crystal	symmetry	experiment	theory	remark	result
rhombohedral Mo₃₁O₄₅(TeO₃)	R3, no. 146	-	r2SCAN+U	-	shear modulus 57 GPa; Young's modulus 156 GPa
Y3Ni13B2	P6/mmm	Y3Ni13B2 (phase not stated): saturation moment per atom 0.0139 μB (5 K, in 5 T, weak ferromagnetism)	r2SCAN	the magnetic order is undecided	net magnetic moment 0.00 μB/atom